1. cubic LiClO4 [No. 215]: GGA-PBE magnetic moment 0.00 μB per atom